Simulation summary

## As + Cs system (two neutral atoms in free space), lowest-lying state found, measured from the free-atom dissociation limit
scalar-relativistic ωB97M-V results
remark: not checked against measurements
interaction energy at a separation of 1.3 Å: 68.64 eV
interaction energy at a separation of 1.4 Å: 46.98 eV
interaction energy at a separation of 1.5 Å: 31.94 eV
interaction energy at a separation of 1.6 Å: 21.56 eV
interaction energy at a separation of 1.8 Å: 9.544 eV
interaction energy at a separation of 2 Å: 3.979 eV